Calculations on tetragonal ordered Sn0.5Ge0.5As [I-42d] with PET-MAD-S 1.6 (machine-learned potential) (remark: doubtful: it relaxed to a cell whose proportions differ from the given one's by over 8%) yield a mean atomic volume of 26 A^3/atom.